Computed values

NiTeSe [P3m1], V_Se (q = 0), 27-atom cell / DFT-PBEsol / density of states within about 0.4 eV of the Fermi level: 0.515 states/eV per atom
rhombohedral elemental bismuth / PBEsol+SOC (remark: doubtful) / density of states within about 0.4 eV of the Fermi level: 0.230 states/eV per atom
FeNi2B3 [C2/m] / DFT-r2SCAN / density of states within about 0.4 eV of the Fermi level: 0.398 states/eV per atom / spin polarisation near the Fermi level: -22.55 % / largest spin moment on one atom: 1.464 μB
ordered Si0.5Sn0.5 [R3m], Sb_Sn (site 4 of 5), 20% Sb / DFT-PBE (remark: doubtful) / density of states within about 0.4 eV of the Fermi level: 0.332 states/eV per atom